We ran r2SCAN + spin-orbit coupling on cubic SrPtSi [P2₁3] (remark: The undoped crystal's own electrons and holes change the coefficient by 10 μV/K or more up to 10²¹ per cm³ at 300 K, up to 10²¹ at 600 K and up to 10²¹ at 900 K, and the second set's often at heavier doping and lower temperature too. Those values hang on the overlap, and on giving electrons and holes the same relaxation time. HSE06 gives these bands no gap) and found that its 300 K thermoelectric power (TEP) without doping is 7 μV K⁻¹, its 600 K thermoelectric power (TEP) without doping is 14 μV K⁻¹ and its 900 K thermoelectric power (TEP) without doping is 20 μV K⁻¹.
We ran r2SCAN + spin-orbit coupling on SrCaZnBi2 [Cmc21] (remark: The undoped crystal's own electrons and holes change the coefficient by 10 μV/K or more up to 10¹⁹ per cm³ at 300 K, up to 10²⁰ at 600 K and up to 10²⁰ at 900 K, and the second set's often at heavier doping and lower temperature too. Those values, of which some even have their sign reversed, hang on the overlap, and on giving electrons and holes the same relaxation time. r2SCAN can close a real gap. HSE06 gives these bands no gap) and found that its Seebeck coefficient S_a of the undoped material at 300 K is -44 μV K⁻¹, its Seebeck coefficient S_a of the undoped material at 600 K is -68 μV K⁻¹, its Seebeck coefficient S_a of the undoped material at 900 K is -81 μV K⁻¹, its intrinsic Seebeck coefficient along the b axis at 300 K is 31 μV K⁻¹, its intrinsic Seebeck coefficient along the b axis at 600 K is 52 μV K⁻¹ and its intrinsic Seebeck coefficient along the b axis at 900 K is 68 μV K⁻¹.
When cubic Mg₂C [Fm3̄m] is calculated with r2SCAN + spin-orbit coupling (remark: The undoped crystal's own electrons and holes change the coefficient by 10 μV/K or more up to 10¹⁸ per cm³ at 900 K, and the second set's often at heavier doping and lower temperature too. Those values hang on the gap, and on giving electrons and holes the same relaxation time. r2SCAN usually makes a gap too narrow. HSE06 gives these bands a gap of 1.39 eV), the 600 K thermoelectric power (TEP) without doping is -490 μV K⁻¹ and the 900 K thermoelectric power (TEP) without doping is -321 μV K⁻¹.
We ran r2SCAN + spin-orbit coupling on Ag2HgSnSe3S [Cm] (remark: The undoped crystal's own electrons and holes change the coefficient by 10 μV/K or more up to 10¹⁸ per cm³ at 300 K, up to 10¹⁹ at 600 K and up to 10²⁰ at 900 K, and the second set's often at heavier doping and lower temperature too. Those values, of which some even have their sign reversed, hang on the gap, and on giving electrons and holes the same relaxation time. r2SCAN usually makes a gap too narrow. HSE06 gives these bands a gap of 0.57 eV) and found that its undoped Seebeck coefficient along the best-conducting direction at 300 K is -173 μV K⁻¹, its undoped Seebeck coefficient along the best-conducting direction at 600 K is -98 μV K⁻¹, its undoped Seebeck coefficient along the best-conducting direction at 900 K is -74 μV K⁻¹, its undoped Seebeck coefficient along the second-best conducting direction at 300 K is -177 μV K⁻¹, its undoped Seebeck coefficient along the second-best conducting direction at 600 K is -84 μV K⁻¹ and its undoped Seebeck coefficient along the second-best conducting direction at 900 K is -56 μV K⁻¹.